DFT results

## low-density amorphous InGaZnO4 (4.75 g/cm³), O atom (neighbours Zn at 2.03 Å (which has 5 O), In at 2.04 Å (4 O), In at 2.13 Å (5 O); 2.52 Å from the defect) at an O vacancy (charge +2; the missing O was bonded to 3 In; nearest metals In at 2.2 Å, In at 2.3 Å, In at 2.6 Å, Ga at 3.3 Å and Zn at 3.7 Å)
LAK with a full core hole on r²SCAN geometries results
remark: such values missed their lab check; a learned potential made the glass; includes a lasting rearrangement of the glass
oxygen K-edge absorption threshold shift ΔE relative to the same atom in the absence of the defect: -1.11 eV
E_centroid(with defect) − E_centroid(without defect) for the same atom's O K-edge absorption: -0.15 eV

## a-In-Ga-O (cation ratio In:Ga = 1:5), O atom (neighbours Ga at 1.87 Å (which has 5 O), Ga at 1.97 Å (4 O), In at 2.03 Å (6 O); 3.56 Å from the defect) at an O vacancy (charge 0; the missing O was bonded to 4 Ga; nearest metals Ga at 1.9 Å, Ga at 1.9 Å, Ga at 2.4 Å, Ga at 2.8 Å and Ga at 3.1 Å)
r²SCAN with half a core hole results
remark: such values missed their lab check; a learned potential made the glass; includes a lasting rearrangement of the glass
oxygen K-edge absorption threshold shift ΔE relative to the same atom in the absence of the defect: -1.27 eV
E_centroid(with defect) − E_centroid(without defect) for the same atom's O K-edge absorption: 0.06 eV

## amorphous mixed oxide of indium, gallium and zinc in the atomic proportions 3:1:2, O atom (neighbours Zn at 1.95 Å (which has 4 O), Zn at 2.14 Å (4 O), In at 2.16 Å (5 O), In at 2.25 Å (5 O); 2.63 Å from the defect) at an O vacancy (charge 0; the missing O was bonded to 1 In and 3 Zn; nearest metals In at 1.7 Å, Zn at 2.0 Å, Zn at 2.3 Å, Zn at 2.5 Å and Zn at 3.4 Å)
LAK with a full core hole on r²SCAN geometries results
remark: such values missed their lab check; a learned potential made the glass; it may ionize in a larger cell
oxygen K-edge absorption threshold shift ΔE relative to the same atom in the absence of the defect: 0.01 eV
E_centroid(with defect) − E_centroid(without defect) for the same atom's O K-edge absorption: 0.11 eV

## amorphous mixed oxide of indium, gallium and zinc in the atomic proportions 1:2:1, O atom (neighbours Ga at 1.83 Å (which has 4 O), Zn at 1.97 Å (5 O), In at 2.05 Å (5 O); 3.6 Å from the defect) at an O vacancy (charge 0; the missing O was bonded to 2 Ga and 2 Zn; nearest metals Ga at 1.3 Å, Zn at 1.8 Å, Zn at 2.0 Å, Ga at 2.4 Å and Ga at 3.2 Å)
r²SCAN with a full core hole results
remark: such values missed their lab check; a learned potential made the glass; includes a lasting rearrangement of the glass
oxygen K-edge absorption threshold shift ΔE relative to the same atom in the absence of the defect: -0.06 eV
E_centroid(with defect) − E_centroid(without defect) for the same atom's O K-edge absorption: -0.04 eV

## a-In-Ga-O (cation ratio In:Ga = 2:1), O atom (of a hydroxyl; neighbours Ga at 1.92 Å (which has 4 O), Ga at 2.17 Å (5 O), In at 2.37 Å (6 O); H at 0.994 Å; 0.99 Å from the defect) at interstitial H (charge +1; as a hydroxyl; nearest metals Ga at 2.2 Å, Ga at 2.5 Å, In at 2.7 Å, In at 2.8 Å and Ga at 2.8 Å)
r²SCAN with a full core hole results
remark: such values missed their lab check; a learned potential made the glass
oxygen K-edge absorption threshold shift ΔE relative to the same atom in the absence of the defect: 1.71 eV
E_centroid(with defect) − E_centroid(without defect) for the same atom's O K-edge absorption: 0.74 eV

## a-In-Zn-O (cation ratio In:Zn = 1:5), O atom (neighbours Zn at 1.90 Å (which has 3 O), Zn at 1.92 Å (4 O), Zn at 2.01 Å (4 O), Zn at 2.04 Å (4 O); 2.4 Å from the defect) at an O vacancy (charge +2; the missing O was bonded to 4 Zn; nearest metals Zn at 1.9 Å, Zn at 2.3 Å, Zn at 2.3 Å, Zn at 2.6 Å and Zn at 3.1 Å)
r²SCAN with half a core hole results
remark: such values missed their lab check; a learned potential made the glass
oxygen K-edge absorption threshold shift ΔE relative to the same atom in the absence of the defect: 0.15 eV
E_centroid(with defect) − E_centroid(without defect) for the same atom's O K-edge absorption: 0.15 eV

## a-Ga-Zn-O (cation ratio Ga:Zn = 1:1), O atom (neighbours Ga at 1.84 Å (which has 4 O), Ga at 1.96 Å (5 O), Zn at 2.02 Å (4 O); 1.92 Å from the defect) at an O vacancy (charge +2; the missing O was bonded to 2 Ga and 1 Zn; nearest metals Ga at 1.9 Å, Ga at 2.0 Å, Zn at 2.2 Å, Zn at 3.1 Å and Ga at 3.2 Å)
r²SCAN with a full core hole results
remark: such values missed their lab check; a learned potential made the glass
oxygen K-edge absorption threshold shift ΔE relative to the same atom in the absence of the defect: 0.34 eV
E_centroid(with defect) − E_centroid(without defect) for the same atom's O K-edge absorption: -0.18 eV

## a-In-Ga-O (cation ratio In:Ga = 1:2), O atom (neighbours Ga at 1.88 Å (which has 4 O), Ga at 1.90 Å (4 O), Ga at 1.91 Å (4 O); 2.08 Å from the defect) at an O vacancy (charge +2; the missing O was bonded to 3 Ga; nearest metals Ga at 2.0 Å, Ga at 2.1 Å, Ga at 2.2 Å, In at 3.2 Å and Ga at 3.7 Å)
r²SCAN with a full core hole results
remark: such values missed their lab check; a learned potential made the glass; includes a lasting rearrangement of the glass
oxygen K-edge absorption threshold shift ΔE relative to the same atom in the absence of the defect: 0.49 eV
E_centroid(with defect) − E_centroid(without defect) for the same atom's O K-edge absorption: 0.03 eV

## a-Ga-Zn-O (cation ratio Ga:Zn = 5:1), O atom (neighbours Ga at 1.80 Å (which has 4 O), Ga at 1.82 Å (5 O), Zn at 2.09 Å (5 O); 3.04 Å from the defect) at an O vacancy (charge +2; the missing O was bonded to 3 Ga; nearest metals Ga at 2.6 Å, Ga at 2.7 Å, Ga at 2.8 Å, Ga at 3.0 Å and Ga at 3.4 Å)
LAK with a full core hole on r²SCAN geometries results
remark: such values missed their lab check; a learned potential made the glass
oxygen K-edge absorption threshold shift ΔE relative to the same atom in the absence of the defect: -0.42 eV
E_centroid(with defect) − E_centroid(without defect) for the same atom's O K-edge absorption: 0.38 eV

## amorphous mixed oxide of indium, gallium and zinc in the atomic proportions 2:1:1, O atom (neighbours Ga at 1.85 Å (which has 4 O), Zn at 1.91 Å (4 O), In at 2.23 Å (5 O), In at 2.24 Å (6 O); 3.13 Å from the defect) at an O vacancy (charge +2; the missing O was bonded to 1 In and 2 Ga; nearest metals Ga at 1.7 Å, Ga at 2.2 Å, In at 2.3 Å, Zn at 3.1 Å and In at 3.3 Å)
r²SCAN with a full core hole results
remark: such values missed their lab check; a learned potential made the glass; includes a lasting rearrangement of the glass
oxygen K-edge absorption threshold shift ΔE relative to the same atom in the absence of the defect: 0.41 eV
E_centroid(with defect) − E_centroid(without defect) for the same atom's O K-edge absorption: 0.04 eV

## amorphous mixed oxide of indium, gallium and zinc in the atomic proportions 2:1:3, O atom (neighbours Zn at 1.88 Å (which has 4 O), Zn at 1.91 Å (4 O), Zn at 1.93 Å (4 O); 2.98 Å from the defect) at an O vacancy (charge 0; the missing O was bonded to 2 In, 1 Ga and 1 Zn; nearest metals In at 2.3 Å, In at 2.4 Å, Zn at 2.5 Å, Ga at 3.0 Å and Zn at 3.2 Å)
r²SCAN with half a core hole results
remark: such values missed their lab check; a learned potential made the glass
oxygen K-edge absorption threshold shift ΔE relative to the same atom in the absence of the defect: -0.60 eV
E_centroid(with defect) − E_centroid(without defect) for the same atom's O K-edge absorption: -0.13 eV

## a-In-Zn-O (cation ratio In:Zn = 1:3), O atom (of a hydroxyl; neighbours Zn at 2.06 Å (which has 4 O), Zn at 2.07 Å (4 O), Zn at 2.12 Å (4 O); H at 0.972 Å; 0.97 Å from the defect) at interstitial H (charge +1; as a hydroxyl; nearest metals Zn at 2.3 Å, Zn at 2.4 Å, Zn at 2.5 Å, Zn at 2.8 Å and In at 3.3 Å)
r²SCAN with half a core hole results
remark: such values missed their lab check; a learned potential made the glass; includes a lasting rearrangement of the glass
oxygen K-edge absorption threshold shift ΔE relative to the same atom in the absence of the defect: 2.42 eV
E_centroid(with defect) − E_centroid(without defect) for the same atom's O K-edge absorption: 0.99 eV